PBE+D3(BJ) run on hcp magnesium, biaxially strained by +3% in the (10-10) plane, cell otherwise fixed finished: lowest zone-centre optic mode frequency (negative when imaginary) = 120.3 cm^-1
PBEsol run on InBiBr6, two-dimensional structure, +2.4% in-plane biaxial strain finished: lowest zone-centre optic mode frequency (negative when imaginary) = 27.76 cm^-1
PBE run on β-lithium antimonide finished: lowest zone-centre optic mode frequency (negative when imaginary) = 168.1 cm^-1, ⟨ε_∞⟩ = 10.19
r²SCAN run on Al2SeS, two-dimensional structure, -1% in-plane biaxial strain finished: lowest zone-centre optic mode frequency (negative when imaginary) = 76.85 cm^-1